Computed values

## HF-modified a-InGaZnO₄ (7.7 HF per nm² added to the bare surface), recoil ejection of H2O from the surface, 1.765 eV of recoil energy imparted along the outward normal to the entire H₂O moiety, attached via 1 O–Zn bond with its O lying 0.65 Å beneath the topmost atom, 1.16 nm² simulation cell, 0 K, single run
r2SCAN molecular dynamics results
remark: may be off, as the trajectory didn't conserve energy well; a learned potential made the glass
magnetic moment within the H2O's atomic spheres (at 133.3 fs): 0.00 μB
magnetic moment within the H2O's atomic spheres (at 158.8 fs): 0.00 μB